Simulation summary

1. La-Ru-Ga compound LaRu2Ga3 (P6/mmm), neutral V_Ru defect, pure-element reservoirs, 36-atom supercell: HSE06 hybrid DFT (remark: doubtful: it includes the strain energy of another functional's geometry) defect formation energy 0.60 eV
2. Ga3BN2P2 (P3m1), neutral V_B defect, pure-element reservoirs, 32-atom supercell: DFT (PBEsol) defect formation energy 2.81 eV
3. Ta2Mo3 (R-3m), neutral Mo vacancy (next to 4 Mo and 4 Ta), 35-atom cell, Ta-rich: MS-PBEl (remark: doubtful: it includes the strain energy of another functional's geometry) defect formation energy 3.99 eV
4. Pt-Pd-Bi compound PtPd9Bi2 (P4/mmm), neutral Bi_i defect, pure-element reservoirs, 24-atom supercell: HSE06 hybrid DFT (remark: doubtful: it includes the strain energy of another functional's geometry) defect formation energy 2.92 eV
5. SrPb2O2Cl2 (C2/m), neutral Pb vacancy, 28-atom cell, from the pure elements: HSE06 hybrid DFT (remark: doubtful: it includes the strain energy of another functional's geometry) defect formation energy 4.19 eV
6. BaMg4In8 (C2/m), neutral Mg vacancy, 26-atom cell, from the pure elements: r2SCAN+SOC (remark: doubtful: it includes the strain energy of another functional's geometry) defect formation energy 0.50 eV
7. Co3BSn (Pm-3m), neutral V_B defect, pure-element reservoirs, 35-atom supercell: DFT (PBEsol) (remark: doubtful: the cells may be in different spin or electronic states, so their differences needn't come from the stated change) defect formation energy 0.55 eV
8. Ga3Al3P4As2 (Cm), neutral V_Al defect (next to 4 P), pure-element reservoirs, 36-atom supercell: HSE06 hybrid DFT (remark: doubtful: it includes the strain energy of another functional's geometry) defect formation energy 5.71 eV